Formula, Functional, Remark, Result
P-3m1 TiTe2(0001) on P-3c1 Mg4Ta2O9(0001), r²SCAN+rVV10, this method failed a lab check: work of separation, separation work 0.38 J m⁻²
Pm-3m YZn(111)/Fm-3m NdSe(100) junction, r²SCAN+rVV10, -, separation work 1.46 J m⁻²; shortest nearest-neighbor distance across the interface 2.62 Å; work function difference (film minus the substrate) 1.22 eV
Fm-3m TiN(100)/I-4 BPO4(100) junction, r²SCAN+rVV10, this method failed a lab check: work of separation, separation work 0.41 J m⁻²
Fm-3m YSe(100)/Pm-3m PrHg(100) junction, r²SCAN+rVV10, -, separation work 1.21 J m⁻²; shortest nearest-neighbor distance across the interface 2.95 Å; work function difference (film minus the substrate) -0.40 eV
P6_3/mmc Co(10-10)/P4/nmm SrHCl(001) junction, r²SCAN+rVV10, this method failed a lab check: work of separation, separation work 0.65 J m⁻²
P6/mmm BaAg5(11-21)/P6_3/mmc NiAs(10-10) junction, r²SCAN+rVV10, -, separation work 1.67 J m⁻²; shortest nearest-neighbor distance across the interface 2.57 Å; work function difference (film minus the substrate) -1.76 eV
Pnma PtSi(100)/Cmce Ga(111) junction, r²SCAN+rVV10, -, separation work 2.26 J m⁻²; shortest nearest-neighbor distance across the interface 2.40 Å; work function difference (film minus the substrate) 0.81 eV
NiAl(110) on BN(0001) (layered boron nitride structure), r²SCAN+rVV10, this method failed its lab check, ideal work of separation (W_sep) 0.34 J m⁻²; work of adhesion (capped at twice the metal surface energy) 0.34 J m⁻²; angle of contact 146 °
P6_3/mmc BaAgSb(0001)/F-43m InP(111)B junction, r²SCAN+rVV10, -, separation work 1.27 J m⁻²; shortest nearest-neighbor distance across the interface 2.85 Å; interfacial dipole energy -2.94 eV
Fddd Ag2SO4(011) on P-4m2 Ga2AsP(100) [zincblende (110)], r²SCAN+rVV10, -, separation work 1.39 J m⁻²; shortest nearest-neighbor distance across the interface 1.98 Å; interfacial dipole energy -0.66 eV
P6_3/mcm Y5Ge3(0001)/Pnma PtGe(101) junction, r²SCAN+rVV10, -, separation work 3.23 J m⁻²; shortest nearest-neighbor distance across the interface 2.51 Å; work function difference (film minus the substrate) -2.63 eV
P6_222 NbGe2(10-10)/Pnma CaH2(100) junction, r²SCAN+rVV10, this method failed a lab check: work of separation, separation work 1.52 J m⁻²
Pbca ZnAs(010)/P4_2/mnm NiF2(100) junction, r²SCAN+rVV10, -, separation work 0.99 J m⁻²; shortest nearest-neighbor distance across the interface 2.01 Å; interfacial dipole energy -1.30 eV
Fm-3m HfN(100)/Im-3m Mo(100) junction, r²SCAN+rVV10, -, separation work 5.98 J m⁻²; shortest nearest-neighbor distance across the interface 2.21 Å; work function difference (film minus the substrate) -1.69 eV
P6_3/mmc Os(0001)/P-3m1 PtTe2(0001) junction, r²SCAN+rVV10, -, separation work 1.96 J m⁻²; shortest nearest-neighbor distance across the interface 2.64 Å; work function difference (film minus the substrate) 1.02 eV
Pnma LaBO3(101)/P4/nmm BiOF(001) junction, r²SCAN+rVV10, -, separation work 0.65 J m⁻²; shortest nearest-neighbor distance across the interface 2.45 Å; interfacial dipole energy -0.12 eV
Fd-3m Lu2Ti2O7(110) on Fm-3m HfO2(110), r²SCAN+rVV10, -, separation work 2.12 J m⁻²; shortest nearest-neighbor distance across the interface 1.88 Å; interfacial dipole energy -0.25 eV
P4_2/mnm MoO2(100)/Fm-3m LiI(100) junction, r²SCAN+rVV10, this method failed a lab check: work of separation, separation work 0.34 J m⁻²
Im-3m Fe(111) on R-3m TlErS2(0001), r²SCAN+rVV10, this method failed a lab check: work of separation, separation work 1.09 J m⁻²
Im-3m K(100) on Cmcm Ta3N5(110), r²SCAN+rVV10, this method failed a lab check: work of separation, separation work 0.87 J m⁻²
film of Pd(001) on Sc2Si2O7(110), r²SCAN+rVV10, this method failed a lab check: a work of adhesion's change between two substrates, ideal work of separation (W_sep) 1.04 J m⁻²; work of adhesion (capped at twice the metal surface energy) 1.04 J m⁻²; angle of contact 120 °
Pd(111) on Ta2C(0001) (anti-CdI2 structure), r²SCAN+rVV10, this method failed its lab check, ideal work of separation (W_sep) 5.61 J m⁻²; work of adhesion (capped at twice the metal surface energy) 3.78 J m⁻²; angle of contact 0 °
Im-3m Mo(110)/P6_3/mmc CaIn2P2(0001) junction, r²SCAN+rVV10, this method failed a lab check: work of separation, separation work 2.52 J m⁻²
P-1 HfZrO4(101) [baddeleyite (-101)]/I4/mcm BaTe2(112) junction, r²SCAN+rVV10, -, separation work 1.10 J m⁻²; shortest nearest-neighbor distance across the interface 2.52 Å; interfacial dipole energy -0.03 eV